DFT results

compound	space group	method	remark	electron band mass [m0]
Pb2Mg2S3Se	R-3m	DFT (LDA)	doubtful: the cell isn't fully relaxed	0.32
PdCs₂Se₂	Immm	mBEEF	-	1.04
Cd₂BeSeTe₂	P3m1	DFT-PBEsol	-	0.10
gallium orthoarsenate (GaAsO₄)	I4̄	DFT-PBEsol	-	0.52
silver metaborate (AgBO₂)	C2/m	TASK	-	0.77
AgNa₂RbSO	Pmn2₁	DFT-PBEsol	-	0.60
Bi₂STeCl₂	P3m1	MGGAC	-	0.53
PbCa₄TeSe₄	I4/m	DFT-PBEsol	-	0.43
BaAs₂O₄	R3̄m	rMGGAC	-	1.53
gold(I) nitride (Au₃N)	Pm3̄m	DFT-r2SCAN	-	0.33
Ag₂SbOF₅	Imm2	DFT-HSE06	-	0.56
In₂ScYN₄	P4̄2m	mTASK	-	0.27
HgLiCsS₂	I4̄m2	DFT-r2SCAN	-	0.25
MgCa₄Se₅	R3̄m	DFT-r2SCAN	-	0.44
Al₂GaInSb₂As₂	Cm	optB88-vdW	doubtful: the gap is so narrow that the bands may be inverted	0.04
BaGe₂Br₆	C2/m	optB88-vdW	-	0.54
Al₂Ga₃As₄Sb	Imm2	DFT-r2SCAN	-	0.09
IrHfLiGe	F4̄3m	DFT-PBEsol	-	0.38
Ta₂ScLuO₈	P2	MS-PBEl	-	1.94
AlCdCuS₃	Cm	PBEsol+U	-	0.19
CsAgOsO4	I-4	SCAN+rVV10	-	0.93
Al₃InP₂SbAs	Cm	DFT-PBEsol	-	0.24
Zn₂Pb₂S₃Te	Pm	DFT (LDA)	-	0.40
Cs2Y2S3Te	P3m1	LDA (VWN)	-	0.50